First-principles data

With r²SCAN ΔSCF on r²SCAN+rVV10 geometries, we obtain for an O atom (in Cl3MoO; bonded to Mo) of reacted MoOCl4 (split into Cl3MoO (on O) and Cl (on Si)) on amorphous SiO2 with 4.1 F per nm² (coverage 0.69 per nm²) (remark: its lab check passed, but had no case like this; one small patch, and a learned potential made the glass; the surface is metastable, as it has a lower form; other products may be lower) an O 1s BE (vs. E_vac of the adsorbate-free surface, one-point calibration to experiment) of 538.42 eV, an E_B(O 1s) − E_B(substrate O 1s) of -0.38 eV, a ΔBE_initial(O 1s) vs. substrate peak of 1.38 eV and a final-state (screening) contribution to the O 1s binding energy shift from the substrate line of -1.76 eV.